At the RPBE//rev-vdW-DF2 level, the adsorbed Ta(NH3)Cl2 species on the N-terminated (10-11) facet of ε-phase TaN (remark: the same calculation in rev-vdW-DF2 missed its lab check) shows a formation energy referenced to solid Ta and gas-phase HCl, NH3 and H2 of -3.61 eV.

At the harmonic transition-state theory on rev-vdW-DF2 level, the reaction Co(iPr-amd)2* → Co(CH3CH(CH2)NC(CH3)NCH(CH3)CH3)(iPr-amd)* + H* on Al/Co-terminated CoAl(110) (iPr-amd: N,N'-diisopropylacetamidinate) (remark: this method missed its lab check on barriers) shows a log10 of the reverse reaction rate per site in s⁻¹ at unit coverages and 300 °C of -2.6 and a log10 of the reactive sticking coefficient at 300 °C of 0.0.